First-principles data

formula	case	functional	remark	shortest bond length Zr-O [Å]	longest bond length Zr-O [Å]	bond length Zr-N (to the adsorbate) [Å]
hydroxylated monoclinic ZrO2(-111), with 4.5 bridging OH per nm²	surface Zr atom (bonded to 6 O, and to N of the adsorbate; 1.5 Å below the adsorbate-free surface's top heavy atom) beside intact adsorbed SiMe2(NMe2)2, coverage 0.75 per nm²	r2SCAN+rVV10	a bond of the surface opens	2.04	2.36	2.65